Simulation summary

Within DFT-r2SCAN, an O atom (bonded to 2 In and 1 Ga; 3.82 Å from the defect) at an O vacancy holding one H (charge +1; as H on metal; the missing O was bonded to 3 In; nearest metals In at 2.0 Å, In at 2.1 Å, In at 2.3 Å, Zn at 3.1 Å and In at 3.1 Å) in amorphous InGaZnO4 (remark: not checked against measurements; a learned potential made the glass; without the cell's charged background, about 0.2 eV higher per unit of positive charge; with the core hole its sign may differ) is found to have an O 1s binding energy shift without final-state effects, relative to the O average in the defect-free film of -0.08 eV and a defect-induced initial-state shift in the O 1s binding energy of the same atom of -0.28 eV.